Computed values

Within r²SCAN+D4, In₃PAs₂ [Immm] is found to have a density of states within about 0.2 eV of the Fermi level of 0.517 states/eV per atom.
Within PET-OMat-S (machine-learned potential), LaYAgAl [P4mm] is found to have a shear modulus (Hill average) of 21.69 GPa, a Young's modulus (Hill average) of 57.32 GPa, an elastic constant C11 of 65.02 GPa, an elastic constant C12 of 42.50 GPa, an elastic constant C13 of 49.51 GPa and an elastic constant C33 of 72.13 GPa.